Simulation summary

HSE06 predicts that O-site vacancy in amorphous quaternary In–Ga–Zn–O, In:Ga:Zn = 4:2:3 (168-atom sample no. 5) (remark: a learned potential made the glass; not checked against measurements; the RPA puts such levels lower in energy) has a CTL (+2/0) depth from the CBM, most stable site at each charge of -0.28 eV.

r2SCAN+rVV10//rev-vdW-DF2 predicts that the decomposition of chemisorbed or physisorbed AlClF to surface-bound AlCl and F on Al/Ir-terminated IrAl(110) (remark: the same calculation in rev-vdW-DF2 missed its lab check) has an activation barrier relative to the adsorbed reactant of 1.02 eV.

DD-PBE0 gives one N atom replacing one O atom in amorphous In-Zn oxide (In:Zn atomic ratio 1:5) (at an O site originally bonded to Zn at 1.93 Å, Zn at 1.99 Å, Zn at 2.04 Å, Zn at 2.07 Å, Fermi level at the conduction band minimum, against ½N2 and ½O2) (remark: a learned potential made the glass; not checked against measurements, and a related check on crystals missed; a single hole may be bound too weakly; one site in one model) a formation energy of the defect in the 0 charge state of 4.95 eV.

r2SCAN+rVV10 predicts that wurtzite Al0.75Sc0.25N containing 8.33 at.% lanthanum relative to total cations ((0001) film at -2% biaxial strain, one quasi-random Al32Sc12La4N48 cell, lowest unconstrained path found for polarization reversal in 48 formula units) (remark: not checked against measurements) has an energy barrier for polarization reversal of 62.7 meV per formula unit.

HISS gives P replacing O (P_O) in InGaZnO4 (P2/m) (with its cations ordered, on the O site with 2 Ga + 2 Zn neighbours at a mean 2.03 Å, net spin 1 μB at charge +2 and 0 μB at charge +1) (remark: one charge is never the lowest (negative U); such values missed their lab check) a classical (Franck-Condon) emission energy for radiative electron capture at charge +2 of 1.13 eV, an E_opt (vertical), electron photoionization to the conduction band from charge +1 of 3.31 eV, an Eem for hole capture at q = +1 (vertical, if radiative) of 0.73 eV and a vertical valence-band-to-defect transition energy, initial charge +2 of 2.92 eV.

ωB97M-V/C-PCM//B3LYP-D4 gives the oxidative attack of aqueous HO2⁻ on the Ge–Si bond of the Ge(OH)2F–SiH3 cluster model of SiGe (3 further explicit waters, etchant at 1 mol/L, multistep oxidation) (remark: this method missed its lab check) a G_rel of the reactant complex (RC) at 25 °C, with the infinitely separated reactants set to zero of -19.8 kJ/mol, a Gibbs free energy at 25 °C of adduct intermediate Int1 referenced to the infinitely separated reactants of -39.8 kJ/mol, a Gibbs energy of the second transition state relative to the separated reactants (Si-O forms and Ge-O breaks, 25 °C) of -6.4 kJ/mol, a Gibbs energy of the second intermediate relative to the separated reactants (with the bond whole, 25 °C) of -19.5 kJ/mol, a relative Gibbs energy of TS3 (Ge-Si scission, 25 °C, separated reactants = 0) of -16.4 kJ/mol and a Gibbs energy of the third intermediate relative to the separated reactants (with the bond broken and nothing in its place, 25 °C) of -97.0 kJ/mol.

HSE06 predicts that Si4O5N2/Si(001) interface with a nearby oxygen vacancy (3.4 Å into the amorphous Si4O5N2 from interface 2, at a site bonded to 2 Si) (remark: one site in one model; one charge is only metastable; this method missed its lab check; includes rebonding) has a ΔQ between the relaxed geometries of charge states +2 and 0 of 14.0 amu^½ Å.

r2SCAN ΔSCF on r2SCAN+rVV10 geometries predicts that an S atom (bonded to 2 Si of the surface) of adsorbed atomic S on bare Si(100), with buckled dimers (p(2×2)) (coverage 0.85 per nm²) (remark: not checked against measurements) has a XPS chemical shift of S 2p3/2 vs. S bonded to 2 H in H2S(g) of -3.60 eV, an initial-state S 2p3/2 chemical shift referenced to S bonded to 2 H atoms in the free H2S molecule of 0.22 eV and a final-state component ΔE_final of the S 2p3/2 shift from S bonded to 2 H in H2S gas of -3.82 eV.